DFT results

| Crystal | Symmetry | lab value | Functional | Formation energy from the elements [eV per atom] |
|---|---|---|---|---|
| Zr3Co2In2 | Cmmm | - | r²SCAN | -0.33 |
| A15 trichromium silicide | - | formation enthalpy -30 kcal/mol (298 K) | r²SCAN | -0.16 |